Calculated properties

We ran v2-sregTM on the neutral point defect V_Te (site 5 of 8) in monoclinic Hg2Cd5MgTe8 in Pm (cell size N_atoms = 32) and found that its density of states within about 0.4 eV of the Fermi level is 0.133 states/eV per atom.